Simulation summary

crystal  case  theory  remark  binding energy to the surface (negative if bound) [eV]
NH2/α-cristobalite SiO2(101) with 4.9 F nm⁻²  adsorbed without dissociation, 0.61/nm²  HSE06-D3//r2SCAN+rVV10  not checked against measurements  -0.27